Simulation summary

## a-InGaZnO4 cooled at a rate of 3 × 10¹² K/s, O atom (bonded to 1 In, 1 Ga and 1 Zn at 1.87 to 2.10 Å), pristine, quenched model 8
r²SCAN with semicore states results
remark: such values missed their lab check; a learned potential made the glass
electric quadrupole coupling constant C_Q of the O-17 nucleus: -4.64 MHz